First-principles data

Zn2HgPbS4 [R3m, no. 160] by LDA → effective mass of electrons 0.64 m_0